DFT results

Within r2SCAN, Sc₅Al (P4/mmm, No. 123) is found to have a hyperbolic bandwidth of 0.00 eV and a mean ε2 over 800–2500 nm (interband only, no Drude term) of 35.
Within r²SCAN+rVV10, γ-PtBi₂ is found to have a hyperbolic bandwidth of 0.00 eV and a mean ε2 over 800–2500 nm (interband only, no Drude term) of 46.
Within r2SCAN, Y₃Pt₂Zn₄ (C2/m, No. 12) is found to have a hyperbolic bandwidth of 0.00 eV and a mean ε2 over 800–2500 nm (interband only, no Drude term) of 42.
Ca₂LaAl (P4mm, No. 99) was studied in r2SCAN, where its hyperbolic bandwidth equals 0.00 eV and its mean ε2 over 800–2500 nm (interband only, no Drude term) equals 48.
Within r2SCAN, Sc₅RhCu₄ (P4/mmm, No. 123) is found to have a hyperbolic bandwidth of 0.00 eV and a mean ε2 over 800–2500 nm (interband only, no Drude term) of 22.
Zr₆CoGe₂ (P6̄2m, No. 189) was studied in r2SCAN, where its hyperbolic bandwidth equals 0.00 eV and its mean ε2 over 800–2500 nm (interband only, no Drude term) equals 39.
BaNi₂InSn (P4/nmm, No. 129) was studied in r2SCAN, where its hyperbolic bandwidth equals 0.00 eV and its mean ε2 over 800–2500 nm (interband only, no Drude term) equals 31.
Within r2SCAN, Sr₂Ir₃CuGe₄ (P4̄m2, No. 115) is found to have a hyperbolic bandwidth of 0.00 eV and a mean ε2 over 800–2500 nm (interband only, no Drude term) of 45.
ErAuAl (Pnma, No. 62) was studied in r2SCAN, where its hyperbolic bandwidth equals 0.00 eV and its mean ε2 over 800–2500 nm (interband only, no Drude term) equals 33.
Within r²SCAN+U+rVV10, Rb₂NiBr₄Cl₂ (I4/mmm, No. 139) is found to have a hyperbolic bandwidth of 0.45 eV and a mean ε2 over 800–2500 nm (interband only, no Drude term) of 5.3.
Within r2SCAN, FeRh₅Zn₄ (P4/mmm, No. 123) is found to have a hyperbolic bandwidth of 0.00 eV and a mean ε2 over 800–2500 nm (interband only, no Drude term) of 26.
Within r2SCAN, ordered NbW₀.₂Mo₀.₈ (P4/mmm, No. 123) is found to have a hyperbolic bandwidth of 0.00 eV and a mean ε2 over 800–2500 nm (interband only, no Drude term) of 31.